gaseous LaCl2(OEt)⁺, doublet, cation of: dichloro(ethoxo)lanthanum; ωB97X-D3(BJ); La–Cl distance (center to ligand): 2.525 Å; lanthanum–oxygen distance: 2.450 Å; θ(Cl–La–Cl): 111 degrees; minimum Cl-La-O angle: 95 degrees; maximum bond angle θ(Cl-La-O): 96 degrees